Simulation summary

Within DFT-HSE06, Al at an interstitial site (Al_i) in a-InGaZnO4 (average over sites) (remark: this method failed its lab check; a learned potential made the glass; only 1 of 6 sites gave a value) is found to have a transition level above valence band (+3/+2) of 2.67 eV, a transition level below conduction band (+3/+2) of 0.10 eV, a transition level above valence band (+2/+1) of 2.06 eV and a transition level below conduction band (+2/+1) of 0.71 eV.
Within DFT-HSE06, a Ga-on-Ti substitution (Ga_Ti) in a-TiO2 (average over sites) (remark: this method failed its lab check; a learned potential made the glass; the carrier often lies away from the defect) is found to have a transition level above valence band (0/-1) of 1.17 eV, a transition level below conduction band (0/-1) of 3.07 eV, a transition level above valence band (-1/-2) of 3.60 eV, a transition level below conduction band (-1/-2) of 0.65 eV, a transition level above valence band (-2/-3) of 3.74 eV and a transition level below conduction band (-2/-3) of 0.50 eV.
Within DFT-r2SCAN, a Pt-on-Hf substitution (Pt_Hf) in a-HfO2 (average over sites) (remark: the same calculation in HSE06 failed its lab check; a learned potential made the glass) is found to have a transition level above valence band (-2/-4) of 2.89 eV.
A Zr-on-Ga substitution (Zr_Ga) in a-Ga2O3 (average over sites) was studied in DFT-r2SCAN (remark: the same calculation in HSE06 failed its lab check; a learned potential made the glass; only 2 of 6 sites gave a value), where its transition level above valence band (+1/-1) equals 3.20 eV.
Within DFT-r2SCAN, an Yb-on-Ta substitution (Yb_Ta) in a-Ta2O5 (average over sites) (remark: the same calculation in HSE06 failed its lab check; a learned potential made the glass) is found to have a transition level above valence band (0/-1) of 0.86 eV, a transition level above valence band (-1/-2) of 0.58 eV, a transition level above valence band (-2/-3) of 3.44 eV and a transition level above valence band (0/-2) of 0.72 eV.